Calculated properties

Bi2CrS4 in C2/m by r2SCAN -> nearest neighbours (Cr–S) 2.41 Å, nearest neighbours (Bi–S) 2.63 Å
Nb12NiAl3 in Pmmm by r2SCAN -> nearest neighbours (Nb–Nb) 2.45 Å, nearest neighbours (Nb–Ni) 2.84 Å, nearest neighbours (Nb–Al) 2.85 Å
CsRuF5 in C2/c by r2SCAN -> nearest neighbours (Ru–F) 1.88 Å, nearest neighbours (Cs–F) 3.03 Å
Ra3Bi2O6 in I4/mmm by r2SCAN -> nearest neighbours (Bi–O) 2.09 Å, nearest neighbours (Ra–O) 2.65 Å
PdSn4P2 in P2/m by r²SCAN+rVV10 -> nearest neighbours (Sn–P) 2.57 Å, nearest neighbours (Pd–Sn) 2.63 Å
BaSi6N8 in Imm2 by r2SCAN -> nearest neighbours (Si–N) 1.67 Å, nearest neighbours (Ba–N) 2.79 Å
Pd3Au2Zn in Cmmm by r2SCAN -> nearest neighbours (Pd–Zn) 2.63 Å, nearest neighbours (Pd–Au) 2.70 Å
Gd(OH)2Cl in Pnma by r²SCAN+rVV10 -> nearest neighbours (O–H) 0.97 Å, nearest neighbours (Gd–O) 2.35 Å, nearest neighbours (H–Cl) 2.45 Å
Pd3PtIn2Te6 in P-3m1 by r²SCAN+rVV10 -> nearest neighbours (Pd–Te) 2.66 Å, nearest neighbours (Pt–Te) 2.71 Å, nearest neighbours (Pd–In) 2.81 Å
La11Mg9Co4 in Cmmm by r2SCAN -> nearest neighbours (Mg–Co) 2.96 Å, nearest neighbours (La–Co) 3.00 Å, nearest neighbours (Mg–Mg) 3.28 Å, nearest neighbours (La–Mg) 3.35 Å
Y3ZnAl3Sn2 in P-62m by r2SCAN -> nearest neighbours (Zn–Al) 2.72 Å, nearest neighbours (Y–Zn) 2.84 Å, nearest neighbours (Al–Sn) 2.91 Å
Cs8At3Br4 in C2/m by r²SCAN+rVV10 -> nearest neighbours (Cs–Br) 3.64 Å, nearest neighbours (Cs–At) 3.77 Å
TbSb3S6 in P21/m by r²SCAN+rVV10 -> nearest neighbours (Sb–S) 2.45 Å, nearest neighbours (Tb–S) 2.80 Å
Rb2KCrBr6 in P2_1/c by r²SCAN+U+rVV10 -> nearest neighbours (Cr–Br) 2.52 Å, nearest neighbours (K–Br) 3.12 Å, nearest neighbours (Rb–Br) 3.39 Å
MgGa6Al3 in P2_1/m by r2SCAN -> nearest neighbours (Ga–Ga) 2.78 Å, nearest neighbours (Ga–Al) 2.80 Å, nearest neighbours (Mg–Ga) 2.86 Å
SrRhAg in Imma by r2SCAN -> nearest neighbours (Ag–Ag) 2.79 Å, nearest neighbours (Rh–Ag) 2.80 Å, nearest neighbours (Sr–Rh) 3.23 Å
BiInIrO6 in P-31c by r2SCAN -> nearest neighbours (Ir–O) 1.93 Å, nearest neighbours (In–O) 2.15 Å, nearest neighbours (Bi–O) 2.35 Å
HfZr3C3N in R3m by r2SCAN -> nearest neighbours (Zr–C) 2.29 Å, nearest neighbours (Hf–C) 2.31 Å, nearest neighbours (Zr–N) 2.35 Å
Ca2MgRh4As3 in P-4m2 by r2SCAN -> nearest neighbours (Rh–As) 2.38 Å, nearest neighbours (Mg–Rh) 2.56 Å, nearest neighbours (Ca–Rh) 3.12 Å
HfReSi2 in Pbam by r2SCAN -> nearest neighbours (Si–Si) 2.35 Å, nearest neighbours (Re–Si) 2.41 Å, nearest neighbours (Hf–Si) 2.72 Å
AgAu2Zn in Imm2 by r2SCAN -> nearest neighbours (Au–Zn) 2.75 Å, nearest neighbours (Ag–Zn) 2.80 Å
Zr3Ir2CuGa2Al in Amm2 by r2SCAN -> nearest neighbours (Cu–Al) 2.52 Å, nearest neighbours (Cu–Ga) 2.53 Å, nearest neighbours (Ir–Al) 2.67 Å, nearest neighbours (Zr–Ir) 2.76 Å
NaEu2Te3 in C2/c by r²SCAN+rVV10 -> nearest neighbours (Eu–Te) 3.17 Å, nearest neighbours (Na–Te) 3.22 Å
NbFePt4 in C2/m by r2SCAN -> nearest neighbours (Fe–Pt) 2.75 Å, nearest neighbours (Nb–Pt) 2.75 Å, nearest neighbours (Pt–Pt) 2.75 Å
(H3O)HSO4 in P2_12_12_1 by r²SCAN+rVV10 -> nearest neighbours (H–O) 0.99 Å, nearest neighbours (S–O) 1.45 Å
Li2MoCl6 in R-3 by r²SCAN+U+rVV10 -> nearest neighbours (Mo–Cl) 2.40 Å, nearest neighbours (Li–Cl) 2.53 Å
Sr2Ta2O5N in P4/mmm by r2SCAN -> nearest neighbours (Ta–N) 1.98 Å, nearest neighbours (Ta–O) 2.01 Å, nearest neighbours (Sr–O) 2.81 Å, nearest neighbours (Sr–N) 2.84 Å
Sr2AgRhO5 in Cmcm by r2SCAN -> nearest neighbours (Rh–O) 1.90 Å, nearest neighbours (Ag–O) 2.22 Å, nearest neighbours (Sr–O) 2.50 Å
KSrMoCl6 in P-31c by r²SCAN+U+rVV10 -> nearest neighbours (Mo–Cl) 2.48 Å, nearest neighbours (Sr–Cl) 2.89 Å, nearest neighbours (K–Cl) 3.08 Å
Ba2Am(BO3)2 in C2/m by r2SCAN -> nearest neighbours (B–O) 1.38 Å, nearest neighbours (Am–O) 2.47 Å, nearest neighbours (Ba–O) 2.80 Å
TlCrAsO6 in C2 by r2SCAN -> nearest neighbours (As–O) 1.81 Å, nearest neighbours (Cr–O) 1.82 Å, nearest neighbours (Tl–O) 2.26 Å
Sr2MnGaTe5 in Cmc2_1 by r²SCAN+rVV10 -> nearest neighbours (Ga–Te) 2.57 Å, nearest neighbours (Mn–Te) 2.75 Å, nearest neighbours (Sr–Te) 3.23 Å